With r²SCAN+rVV10, we obtain for K3In2Sb3 (Cmcm) a formation energy from the elements of -0.50 eV per atom.

Calculations on Co7Pd (P-6m2) with r2SCAN meta-GGA yield a formation energy from the elements of 0.06 eV per atom.

Calculations on HfZr2C2 (C2/c) with r2SCAN meta-GGA yield a formation energy from the elements of -0.85 eV per atom.

With r2SCAN meta-GGA, we obtain for CaYZn3 (Cmcm) a formation energy from the elements of -0.34 eV per atom.